First-principles data

Ba3BeN2O (P4/mmm, tetragonal) by DFT-r2SCAN → formation energy per atom -1.39 eV atom⁻¹
CaCd5 intermetallic (P6/mmm, hexagonal), on the lattice of CaAu5 by r2SCAN+SOC → electronic DOS in a window of about ±0.2 eV centered on the Fermi energy 0.319 states/eV per atom
PtSe (R3m), +3% biaxial strain in the (0001) plane, other dimensions held by DFT-r2SCAN → computed electronic band gap 0.00 eV
ZnTiTeO6 (P312) by DFT-PBEsol (remark: without LO-TO splitting) → highest phonon wavenumber at q = 0 (without LO–TO splitting) 653 1/cm
RhCuAl6 (Fm-3m) by PET-OMAD-S (machine-learned potential) → volume 14.4 Å³ per atom
PdIn (P63/mmc) by DFT-HSE06 (remark: doubtful) → mean magnitude of the group velocity on the Fermi surface 9.670 10⁵ m/s
ZrSeS (Cm, monoclinic) by DFT (LDA) (remark: doubtful: it includes the strain energy of another functional's geometry) → excess enthalpy over a mechanical mixture of P63mc ZrS2 and P63mc ZrSe2 3.529 meV atom⁻¹
lanthanum manganese germanide LaMnGe (P4/nmm, tetragonal) by SevenNet-0 (machine-learned potential) → formation energy per atom -0.47 eV atom⁻¹
ordered SnS0.5Se1.5 (P-3m1, trigonal), on the lattice of Pt2SSe3 by r2SCAN+rVV10 → mean distance to the closest neighbouring atom 2.596 Å, average of the 6 shortest interatomic distances from the Sn site 2.611 Å
lithium iron fluoride LiFeF4 (Cmmm, orthorhombic) by DFT-HSE06 → computed electronic band gap 4.58 eV
BSi2As (I-42d, tetragonal) by MACE-MPA-0 (machine-learned potential) → compression modulus 79 GPa
Cu2ZnSiS4 (Pmn21, orthorhombic) by DFT-r2SCAN → frequency of the lowest Γ-point optical mode (negative values denote imaginary frequencies) 65.73 1/cm, mean high-frequency relative permittivity 6.695, mean long-wavelength refractive index 2.587
Ti3W2Ru intermetallic (P4/mmm, tetragonal) by DFT-HSE06 → frequency of the lowest Γ-point optical mode (negative values denote imaginary frequencies) 81.30 1/cm
Hf4AsC2S (P-6m2, hexagonal) by DFT-PBEsol → intrinsic resistivity at 300 K 24.2 uOhm cm
HgMg3STe3 (C2, monoclinic), on the lattice of HgMn3STe3 by DFT-HSE06 → computed electronic band gap 1.56 eV
Ti8NbVCo2 intermetallic (I4/mmm, tetragonal), +2% biaxial strain in the (001) plane by DFT-PBEsol → electronic DOS in a window of about ±0.4 eV centered on the Fermi energy 1.579 states/eV per atom, strain energy Es 6.671 meV atom⁻¹, mean in-plane normal stress in the tension-positive convention 3.511 GPa